Computed values

At the HSE06 level, a Fe substitutional on Sn in SnAg2BaSe3Te (P1, no. 1) (substitution level 1/4) (remark: doubtful: the moment doesn't fit the electron count, so bands are partly filled on this k-mesh) shows a calculated largest energy gap near the Fermi level of 0.734 eV, a calculated occupied-unoccupied gap of 0.000 eV, a total magnetization of the cell of 4.762 Bohr magnetons and a maximum spin magnetic moment on a single atom of 3.861 Bohr magnetons.